Crystal & Space group & Functional & Result \\
\hline
monoclinic P₂NBr₇ & C2/m & r2SCAN+rVV10 & ρ 3.32 g/cc; decomposition energy ΔEd (compound minus competing phases) 33 meV/atom; cohesive energy 2.57 eV atom⁻¹ \\
monoclinic Pb₂GeSiO₆ & P2₁/m & r2SCAN & ρ 6.44 g/cc; cohesive energy 5.09 eV atom⁻¹ \\
monoclinic NaZrO(PO₄) & C2/c & r2SCAN+rVV10 & calculated Eg 4.65 eV \\
hexagonal GdMgPt & P-62m & PBE & modulus of rigidity 25 GPa; tensile modulus 67 GPa \\